Simulation summary

Formula  Symmetry  System  Theory  Remark  Result
ZnK4Sb2  R-3m  silver substituting for zinc (AgZn), 1 of 4 replaced  r²SCAN0  -  net μ_spin per cell 1 μB; maximum spin magnetic moment on a single atom 0.256 μB
Sn3SrCs4Se9  R3  neutral cesium vacancy (VCs) (8-fold site), 34-site supercell  WC  -  net μ_spin per cell 0.998 μB; maximum spin magnetic moment on a single atom 0.209 μB
BaV2P4O14  P-1  Cl substituting for O (site 5 of 7), 1 in 28  LDA  -  net μ_spin per cell 9 μB; maximum spin magnetic moment on a single atom 2.055 μB
Nb4Co5Sb5  I-4  neutral Co-on-Sb antisite (9-fold site), 28-atom cell  TM  -  net μ_spin per cell 3.998 μB; maximum spin magnetic moment on a single atom 2.049 μB
Cs4TeHI  I4mm  neutral Cs vacancy (next to 2 H), 35-atom cell  r²SCAN  -  net μ_spin per cell 1 μB; maximum spin magnetic moment on a single atom 0.174 μB
lutetium sesquitelluride  R-3  neutral interstitial copper (Cu_i), 30-site supercell  GGA-PBEsol  doubtful  net μ_spin per cell 0.110 μB; maximum spin magnetic moment on a single atom 0.014 μB
Fe2GaSi  P4/mmm  neutral N interstitial, 32-atom cell  GGA-PBEsol  doubtful  net μ_spin per cell 0.000 μB
rock-salt plutonium bismuthide  -  tungsten substituting for plutonium (WPu), 1 of 16 replaced  r²SCAN  doubtful  net μ_spin per cell 78.18 μB